Calculated properties

Q: What does r2SCAN-D4//ωB97X-D3(BJ) give for the gas-phase dissociative electron attachment e⁻ + WCpH2 → WCpH + H⁻ (remark: not checked against measurements; a ground state's spin is unsure)?
A: The thermochemical threshold Eth(0 K) is 2.32 eV.

Q: What does ωB97M-V//ωB97X-D3(BJ) give for the gas-phase dissociative electron attachment e⁻ + SiH(OH)3 → SiH(OH)2⁻ + OH (remark: not checked against measurements)?
A: The thermochemical threshold Eth(0 K) is 4.61 eV.

Q: What does PBE0-D3(BJ)//ωB97X-D3(BJ) give for the gas-phase dissociative ionization e⁻ + InMe(vinyl) → InMe + C2H3⁺ + 2 e⁻ (remark: not checked against measurements)?
A: The thermochemical threshold Eth(0 K) is 10.14 eV.

Q: What does ωB97M-V//ωB97X-D3(BJ) give for the O⁻ + Co channel in DEA to gaseous CoO (remark: not checked against measurements; unsure, as CCSD(T) disagrees)?
A: The thermochemical threshold Eth(0 K) is 2.59 eV.

Task: estimate the PBE0-D3(BJ)//ωB97X-D3(BJ) result for the gas-phase dissociative electron attachment e⁻ + AlCl2(NMe3) → AlCl(NMe3) + Cl⁻ (remark: not checked against measurements).
Answer: thermochemical threshold Eth(0 K) 0.34 eV

Q: What does B2GP-PLYP-D3(BJ)//ωB97X-D3(BJ) give for dissociative electron ionisation of an isolated Si₂H₅ molecule into SiH₃SiH⁺, atomic hydrogen and 2 outgoing electrons (remark: not checked against measurements)?
A: The thermochemical threshold Eth(0 K) is 11.16 eV.

Q: What does r2SCAN-D4//ωB97X-D3(BJ) give for Mg(OH)⁻ formation by electron attachment to gas-phase MgF(OH) with loss of a neutral fluorine atom (remark: not checked against measurements)?
A: The thermochemical threshold Eth(0 K) is 4.90 eV.

Task: estimate the PBE0-D3(BJ)//ωB97X-D3(BJ) result for the gas-phase dissociative electron attachment e⁻ + AlMe(NH2)2 → Al(NH2)2⁻ + CH3 (remark: not checked against measurements).
Answer: thermochemical threshold Eth(0 K) 2.55 eV